First-principles data

VASP (PBEsol with hybrid band edges) gives 4H-SiC grown at T = 1900 °C with anion share 1 and doped with Al to 10^18.85 cm^-3 a log10 of the p-type carrier density in 1/cm³ of 16.51, a log10 of the compensating charge density in cm⁻³ of 14.98 and a supersaturation (μ − μ_sat) of -0.836 eV.
r2SCAN gives Bi1 Cd2 Ga1 O6 in R3 a cell volume per atom of 12.8 Å^3/atom.
VASP (PBEsol with hybrid band edges) predicts that WSe2 containing 10^20.7 Ta atoms/cm³, grown at 1100 °C and anion richness 0.6 (0 = anion-poor, 1 = anion-rich) has a log10 of the p-type carrier density in 1/cm³ of 20.70, a log10 of the solubility limit in cm⁻³ of 20.84 and a supersaturation (μ − μ_sat) of -0.0928 eV.
r2SCAN predicts that OsZn2H6 in R-3 has a magnetic moment of 0.00 μB/atom.